Computed values

| crystal | space group | system | theory | remark | result |
|---|---|---|---|---|---|
| Ga2AlN2P | P3m1 | - | TM | doubtful: the cell isn't fully relaxed | electronic density of states near the Fermi level (within about 0.2 eV) 0.100 states/eV per atom |
| MgAl2Te4 | Ama2, orthorhombic | - | MACE-MPA-0 (machine-learned potential) | - | volume 33.8 Å³ per atom |
| Na2ScCrO4 | P2/m, monoclinic | - | DFT-r2SCAN | - | magnetic moment 0.38 μB per atom |
| Y3IrAl3SnGe | P-6, hexagonal | -1.5% strain applied along the [11-20] axis | MACE-MPA-0 (machine-learned potential) | - | strain energy 1.397 meV/atom; applied uniaxial stress (σ > 0 for tension) -1.448 GPa |
| Mn5Co3B8 | Cm | - | DFT-PBEsol | doubtful: the average over energy may be far from the value at the Fermi level itself, and can even change the other way | electronic density of states near the Fermi level (within about 0.4 eV) 0.688 states/eV per atom |
| MgZrAu | P4/nmm | - | DFT-PBEsol | - | E_form -0.46 eV per atom |
| SiGe | I-4m2, tetragonal | lattice fixed to that of SiSn | DFT-r2SCAN | - | average distance from each atom to its closest neighbor 2.766 Å; mean distance d_avg of the 6 nearest atoms from the Ge site 2.860 Å |
| C17H22B10 | P-1 | at 1 GPa | rVV10 | without LO-TO splitting | highest-frequency Γ mode without LO–TO splitting 3159 cm-1 |